Simulation summary

Formula	Symmetry	System	Method	Remark	Result
the reaction H2O2* → 2 OH* on Mo(110) precovered with 10.7 O per nm²	-	1.12 nm² cell	r2SCAN+rVV10//rev-vdW-DF2	the same calculation in rev-vdW-DF2 missed its lab check on clean surfaces' barriers; the layer has a lower arrangement that the search missed; any barrier to entering the layer is left out; no saddle, as the path falls straight to the products; the top lies below the separated reactants or products	energy of the proposed path's top relative to the gas-phase reactant -1.04 eV
hydroxylated monoclinic HfO2(-111) with terminal and bridging OH densities of 2.3 and 2.3 nm⁻² respectively	-	those unreacted O-H bonds that were held in place (3 per cell) around the step O-H* + SiCl4 → O-SiCl3* + HCl, 1.3 nm² per periodic cell	finite-field PBEsol	not checked against measurements; the product may have lower forms; each bond is taken as a local mode	summed infrared intensity of their stretches (after the step, field normal to the surface) 55 km/mol
BCl3 adsorbed on GaN(0001), with H on three in four of the top Ga atoms	-	coverage 0.95 per nm², intact	r2SCAN+rVV10	the slab has an unscreened polarization field; a bond of the surface opens	deformation energy of the surface 1.49 eV; deformation energy of the adsorbate 1.64 eV; interaction energy of the deformed adsorbate and surface -4.94 eV; nonlocal dispersion term of the adsorption energy -0.41 eV; zero-point energy change on adsorption 0.03 eV; highest harmonic wavenumber of the adsorbate 830 cm-1
amorphous In2O3 network	-	reaction In-O + H2S → In-SH + H-O of one molecule with one In-O bond, single 2.12 Å bond picked for low TS energy, attacked In 6-fold coordinated by O, leaving O 3-fold coordinated by In with its other bonds at 93° and 102° to this one	PBE0-D3(BJ) on r2SCAN+rVV10 geometries	the same calculation in r2SCAN+rVV10 missed its lab check on reaction energies; a learned potential made the glass; other bonds change too; the search is unsure in glasses with a metal; the molecule falls apart with no barrier	reaction energy (from the free gas and the empty glass, negative if favourable) 0.66 eV
a shorted capacitor of wurtzite AlN (0001) between Pt(111) electrodes	-	8 cation planes thick, fcc Pt strained to fit the film, abrupt single-domain model, with 1 N removed and 1 O added for each outermost cation at its top interface, polarized toward the top interface	RPBE on r2SCAN+rVV10 geometries	not checked against measurements; an electrode reconstructed; an electrode reconstructed in the reference capacitor; includes any change in the interface's reconstruction	energy change from the stoichiometric interface (relative to N2 and O2 at 0 K, uncorrected) -2.39 eV per N replaced
NH2- and H-passivated Si(100)-2×1 (one of each per dimer, NH2 lining one side of the row and H the other)	-	Ga atom (bonded to 3 C, and to N of the surface) of intact adsorbed GaEt3, areal coverage of 0.85 per square nanometer	r2SCAN+rVV10	-	shortest bond length Ga-C 1.99 Å; longest bond length Ga-C 2.00 Å; bond length Ga-N (to the surface) 2.17 Å; height above the adsorbate-free surface's top heavy atom 1.8 Å
reaction Mo(NH3)Cp2* → Mo(NH2)Cp2* + H* on Mo/N-terminated β-Mo2N(001)	-	-	RPBE//rev-vdW-DF2	this method puts whole depositions too far uphill; an adsorbate's ring lies on the surface, and has nearly left its metal	reaction energy (each species adsorbed separately) -0.94 eV
amorphous In-Ga-Zn oxide (In:Ga:Zn = 2:1:3)	-	O atom (bonded to 1 In and 3 Zn at 1.96 to 2.19 Å), defect-free, quenched sample 5	HSE06 on r2SCAN geometries	such values missed their lab check; a learned potential made the glass	quadrupole coupling C_Q of ¹⁷O -2.42 MHz
silicon carbodiimide nitride	No. 41	K_{C}	r²SCAN	this charge state isn't settled	distance from the K atom to its nearest neighbour, C (charge +3) 2.90 Å; displacement of the K atom from the lattice site (charge +3) 1.72 Å; distance from the K atom to its nearest neighbour, N (charge +2) 2.74 Å; displacement of the K atom from the lattice site (charge +2) 1.41 Å; distance from the K atom to its nearest neighbour, N (charge 0) 2.51 Å; displacement of the K atom from the lattice site (charge 0) 2.46 Å
Co at the Σ3 (111)[1-10] symmetric tilt grain boundary (coherent twin) in fcc Ir	-	substituting for Ir, 3.12 solute atoms per nm²	GGA-PBEsol	-	magnetic moment of the Co solute 1.47 μB
SiMe3Cl adsorbed on graphite(0001)	-	0.77 intact molecules per nm²	r2SCAN+rVV10	-	deformation energy of the surface 0.00 eV; deformation energy of the adsorbate 0.00 eV; interaction energy of the deformed adsorbate and surface -0.40 eV; nonlocal dispersion term of the adsorption energy -0.30 eV
pristine Cu(111)	-	band of the antisymmetric C-H stretch of CH3 bonded to Si (6 modes per cell) at the reacting site after the step SiMe3(NMe2) → SiMe3* + NMe2*, 0.9 nm² per periodic cell	r2SCAN+rVV10	the product may have lower forms	mean length of the stretching bonds 1.095 Å; Cartesian force constant between the bond's two atoms (along the bond) 29.7 eV/Å²